r2SCAN+rVV10 run on (0001)-oriented ScSbSe₃ surface [R3m] (remark: may be polar) finished: E_surf = 0.24 J/m²
r²SCAN run on Zr6O2N [P-31m], (10-11) surface finished: E_surf = 1.96 J/m²
r²SCAN run on (0001)-oriented Er₂RhSi₃ surface [P6₃/mmc] finished: E_surf = 1.87 J/m²
PBEsol run on (1 0 0)-oriented rock-salt PaAs surface finished: E_surf = 1.21 J/m²
PBEsol run on (2 2 1)-oriented A15 V₃Sb surface finished: E_surf = 2.45 J/m²
r2SCAN+rVV10 run on CsNi4Ge3 [P4/mmm], (001) surface, no spin finished: E_surf = 0.42 J/m²
r²SCAN run on (1 0 2)-oriented HgBeSe₂ surface [I-42d] finished: E_surf = 0.32 J/m²
r2SCAN+rVV10 run on (0 0 1)-oriented LiSr₄BiTe₃ surface [P4/nmm], another termination finished: E_surf = 0.43 J/m²
r2SCAN+rVV10 run on Zn2ScTe4 [P-3m1], (01-14) surface finished: E_surf = 0.26 J/m²
r²SCAN run on (1 0 1)-oriented La₁₆TbIr₁₅O₄₈ surface [P-1] (remark: may be polar) finished: E_surf = 1.41 J/m²
r²SCAN run on Cs2NiPt3Ge4 [P1], (100) surface, no spin finished: E_surf = 0.35 J/m²
r²SCAN run on (1 1 0)-oriented K₂CuHgInS₄ surface [C2/c] (remark: perhaps lowered by a distortion) finished: E_surf = 0.20 J/m²
r²SCAN run on RhPt4 [I4/m], (101) surface finished: E_surf = 2.14 J/m²
r²SCAN run on (0 1 2)-oriented TiNiCu₂ surface [Pmmn], non-spin-polarized finished: E_surf = 2.08 J/m²
r²SCAN run on (10-13)-oriented Ga₂TiSe₄ surface [P3m1] (remark: may be polar) finished: E_surf = 0.56 J/m²
r²SCAN run on (1 0 0)-oriented L12 FePd₃ surface finished: E_surf = 1.85 J/m²
r²SCAN run on (0 0 1)-oriented ordered Cd₀.₂₅Zn₀.₇₅In₀.₅Al₀.₅AsS surface [Cmm2] (remark: may be polar) finished: E_surf = 1.17 J/m²
r²SCAN run on (0001)-oriented NaHf₃N₄ surface [P6₃/mmc] (remark: may be polar) finished: E_surf = 1.55 J/m²
r²SCAN run on NaAlGe2P4 [Pc], (210) surface finished: E_surf = 0.54 J/m²
r²SCAN run on (1 0 1)-oriented Zn₁₅Hf₁₆RuO₄₈ surface [P1] (remark: may be polar) finished: E_surf = 1.65 J/m²
r²SCAN run on (10-11)-oriented ThW₆S₈ surface [R-3] finished: E_surf = 0.83 J/m²
r²SCAN run on (11-20)-oriented CaCu5-type YCo₅ surface finished: E_surf = 1.98 J/m²
r²SCAN run on (2 1 0)-oriented Hg₂Nb₂O₇ pyrochlore surface finished: E_surf = 1.00 J/m²
r²SCAN run on Zr5Al13Ge2 [I4/m], (101) surface finished: E_surf = 1.70 J/m²